Simulation summary

When the reactant-complex minimum on the gas-phase potential energy surface for the oxidative addition MoCl4 + SiH4 → MoH(SiH3)Cl4 (triplet electronic state) is calculated with ωB97M-V//ωB97X-D3(BJ) (remark: not checked against measurements), the ΔH(298 K) relative to separated reactants is -8.1 kJ/mol.